Calculated properties

[LAK on r2SCAN geometries] In-Ga-Zn oxide (amorphous, 2:1:3 metal atomic ratio), In atom (bonded to 6 O; 2.81 Å from the defect) at interstitial H (charge +1; as a hydroxyl; nearest metals Zn at 2.4 Å, Zn at 2.4 Å, In at 2.7 Å, In at 2.8 Å and In at 2.8 Å) (remark: such values missed their lab check, which had only other elements; a learned potential made the glass): quadrupole coupling C_Q of ¹¹⁵In = -345 MHz